First-principles data

LaPdCd (P-62m) (r2SCAN structure) was studied in HSE06 + Boltzmann transport with a constant mean free path (remark: the same calculation in r2SCAN missed its lab check), where its ordinary low-field Hall coefficient RH for B ∥ a at 295 K (negative for electrons) equals -0.377 ×10⁻¹⁰ m³/C, its low-field ordinary RH (295 K, H ∥ c) equals -3.26 ×10⁻¹⁰ m³/C and its ordinary RH at 295 K (low-field limit, directional average, negative if electron-like) equals -1.34 ×10⁻¹⁰ m³/C.